DFT results

ordered In0.5Ga0.5Se (R3m); PBEsol+D3(BJ); electron effective mass 0.07 m_e
Rb2Se3 (Cmc21); DFT-PBEsol; electron effective mass 0.50 m_e
SnGe3SeTe3 (Cm), +2% biaxial strain in the (001) plane; DFT-PBE; electron effective mass 0.20 m_e
InAl2As2Sb (Imm2), under uniaxial strain of -2% in the [001] direction; DFT-r2SCAN; electron effective mass 0.10 m_e
ordered Ba0.5Sr0.5HfO3 (P4/mmm), biaxial ε_∥ = -2%, (001) plane; DFT-PBE; electron effective mass 0.48 m_e
tetragonal double perovskite Sr2GaSbO6; DFT-PBE; electron effective mass 0.31 m_e
Cd2SeS (Pmn21), +0.5% biaxial strain in the (001) plane; revPBE; electron effective mass 0.10 m_e
ordered Sr0.5Ca0.5Cd2As2 (C2/m); BLYP (remark: doubtful: the gap is so narrow that the bands may be inverted); electron effective mass 0.03 m_e
YPaO4 (I41/amd), biaxial ε_∥ = +3%, (001) plane; r²SCAN+D3(BJ); electron effective mass 2.31 m_e
ordered ZnSe0.5Te0.5 (P3m1); TASK; electron effective mass 0.18 m_e
rutile zinc fluoride, under uniaxial strain of +1.5% in the [001] direction; DFT (LDA); electron effective mass 0.42 m_e
Lu2ScAlO6 (I4/m), under 4 GPa pressure; DFT-r2SCAN; electron effective mass 0.86 m_e
PbSnP2 (R3m); PBE+D3(BJ); electron effective mass 0.39 m_e
ordered Ge0.25Si0.75O2 (C2/m), biaxial ε_∥ = +1%, (100) plane; DFT-PBEsol; electron effective mass 0.42 m_e
HgIn2S4 (I-4); DFT-PBEsol; electron effective mass 0.15 m_e
cubic PbTiO3 (Pm-3m); DFT-PBEsol (remark: doubtful); electron effective mass 0.65 m_e